Calculated properties

| Crystal | Symmetry | System | Theory | Result |
|---|---|---|---|---|
| Fe5Co2Ni | I4/mmm | - | SOGGA11 | near-Fermi-level density of states (DOS, window half-width ≈ 0.4 eV) 1.084 states/eV per atom; spin polarization near the Fermi level -46.54 %; maximum atom-resolved spin moment 2.549 μ_B |
| ScRhCoSi2 | C2 | - | GGA-PBEsol | near-Fermi-level density of states (DOS, window half-width ≈ 0.4 eV) 0.513 states/eV per atom |
| NpBi$_2$ | Cmce, No. 64 | - | SCAN+rVV10 | near-Fermi-level density of states (DOS, window half-width ≈ 0.4 eV) 2.618 states/eV per atom; spin polarization near the Fermi level 82.45 %; maximum atom-resolved spin moment 3.989 μ_B |
| Cr$_5$B$_3$ | I4/mcm, No. 140 | (001)-plane biaxial strain: +1.5% | LDA | near-Fermi-level density of states (DOS, window half-width ≈ 0.4 eV) 0.837 states/eV per atom |
| Hf$_4$GaO$_8$ | F-43m, No. 216 | (001)-plane biaxial strain: -1.5% | LDA | near-Fermi-level density of states (DOS, window half-width ≈ 0.4 eV) 0.220 states/eV per atom |
| Hf2SiNi4Ge4 | Immm | - | HSE | near-Fermi-level density of states (DOS, window half-width ≈ 0.4 eV) 0.315 states/eV per atom |
| Sc$_3$YN$_2$ | P6$_3$/mmc, No. 194 | (0001)-plane biaxial strain: -2.4% | r²SCAN | near-Fermi-level density of states (DOS, window half-width ≈ 0.4 eV) 0.671 states/eV per atom; E(ε) − E(0) 17.63 meV atom⁻¹; mean in-plane stress σ$_∥$ (positive = tensile) -7.277 GPa |
| TaCo2 | I41/amd | - | r²SCAN | near-Fermi-level density of states (DOS, window half-width ≈ 0.4 eV) 0.577 states/eV per atom |
| Fe$_6$Pd$_5$Ni | Immm, No. 71 | - | r2SCAN+rVV10 | near-Fermi-level density of states (DOS, window half-width ≈ 0.4 eV) 0.629 states/eV per atom; spin polarization near the Fermi level -58.85 %; maximum atom-resolved spin moment 3.233 μ_B |
| PdCu$_4$ | P4$_2$/m, No. 84 | (001) biaxial strain, ε$_∥$ = +2.4%, ε$_⊥$ = 0 | GGA-PBEsol | near-Fermi-level density of states (DOS, window half-width ≈ 0.4 eV) 0.327 states/eV per atom; E(ε) − E(0) 13.84 meV atom⁻¹; mean in-plane stress σ$_∥$ (positive = tensile) 7.565 GPa |
| Hf$_4$SnSe$_6$Te$_4$ | P3m1, No. 156 | - | LDA | near-Fermi-level density of states (DOS, window half-width ≈ 0.4 eV) 0.214 states/eV per atom |
| Cr$_4$AgZnSe$_8$ | F-43m, No. 216 | - | HSE | near-Fermi-level density of states (DOS, window half-width ≈ 0.4 eV) 0.236 states/eV per atom; spin polarization near the Fermi level 38.09 %; maximum atom-resolved spin moment 3.139 μ_B |